## a-SiO2 with 4.1 surface OH sites per nm², band of the Si-O stretch of O bonded to Ru and Si (mixed with the Si-O stretch of OH bonded to Si; one mode per cell) at the reacting site before the step O-H* + O-Ru(EtCp)* → (O)2Ru* + EtCpH (earlier: Ru(EtCp)(dmpd) binds at O-H and loses dmpd as Hdmpd; dmpd = 2,4-dimethylpentadienyl), cell area 1.5 nm²
rev-vdW-DF2 results
remark: one small patch, and a learned potential made the glass
⟨d⟩ of the stretching bonds: 1.602 Å